Calculated properties

Q: What does hybrid DFT (HSE06) give for As1 Bi2 P1 Sc4 [Imma] (C2/m-type order, 46% pairs of dissimilar atoms)?
A: The calculated electronic band gap is 0.00 eV.

Task: estimate the DFT (r2SCAN) result for As2 Mo2 P1 [Cm].
Answer: unit-cell edge length a 18.12 Å, unit-cell parameter b 3.385 Å, c 5.868 Å, density 7.268 g cm⁻³, average nearest-neighbor distance ⟨dNN⟩ 2.427 Å and conventional unit-cell parameter β 108.9 °

Q: What does DFT (PBEsol) give for Sc4Bi2SeS [I-4m2] (on the lattice of In4Bi2SeS)?
A: The DOS near EF (about ±0.2 eV) is 0.643 states/eV per atom.

Q: What does vdW-DF2 give for cubic niobium mononitride (at 1.5 GPa)?
A: The ⟨vF⟩ is 7.675 10⁵ m/s and the ΔH relative to P63/mmc is 2.26 meV per atom.

Q: What does HSE03 give for Gd2CuO4 (gadolinium copper oxide) [I4/mmm] ([100] axis strained uniaxially by -2.4%)?
A: The maximum local spin moment is 6.841 μ_B.

Task: estimate the hybrid DFT (HSE06) result for As1 Ga3 Te3 [R3m].
Answer: calculated electronic band gap 0.00 eV

Q: What does DFT (PBEsol) give for Al2 As3 In4 P3 [P3m1]?
A: The conduction-band effective mass is 0.05 mₑ.

Task: estimate the PET-OMat-S (machine-learned potential) result for TiNb2NiCu6 [P4mm].
Answer: cell volume per atom 13.6 A^3/atom